HfK$_2$PbTe$_4$ [P2/m, #10], P = 1.5 GPa by PET-OMAD-S (machine-learned potential) -> volume 32 Å³/atom
Ba$_2$O$_6$ScTi [Fm-3m, #225] by DFT (PBEsol) -> volume 13 Å³/atom